Calculated properties

r²SCAN with HSE06 band edges gives O-site Cl in brannerite-type zinc metavanadate [#12] (site 4i at 0.35 0 0.89, in the growth that favours it most) an E_form (E_F at midgap) of 0.69 eV. r²SCAN+rVV10 with HSE06 band edges predicts that Ga-site Si in Cu2Ga2Te3S [#5] (in the growth that favours it most) has an E_form (E_F at midgap) of 0.98 eV. r²SCAN with HSE06 band edges predicts that a Zr interstitial in Zr3O3N2 [#8] (in the growth that favours it most) (remark: further charges may be stable) has an E_form (E_F at midgap) of 1.06 eV. r²SCAN with HSE06 band edges gives a missing Sr atom in SrZr(PO4)2 [#2] (in the growth that favours it most) an E_form (E_F at midgap) of 1.68 eV.